First-principles data

third intermediate in the aqueous cleavage of the Ge-N bond of GeF3-NHGe(OH)3 (a cluster model of the oxidised surface of a nitride of Ge) by acid hydrolysis with H3O⁺, 3 further explicit waters, etchant at 1 mol/L, associative path; at this point: adduct by ωB97M-V/SMD//B3LYP-D4 -> Ge(central)–N(leaving) Wiberg index 0.51, IAO net charge q(Ge) of the central atom 1.88 e, IAO charge on the leaving N -0.89 e, Ge-O WBO (newly formed bond) 0.70
second transition state in the aqueous cleavage of the Ge-N bond of GeF3-NH2 (a cluster model of the oxidised surface of a nitride of Ge) by water, 3 further explicit waters, in pure water, associative path; at this point: H transfer by ωB97M-V/SMD//B3LYP-D4 -> Ge(central)–N(leaving) Wiberg index 0.82, IAO net charge q(Ge) of the central atom 1.82 e, IAO charge on the leaving N -0.95 e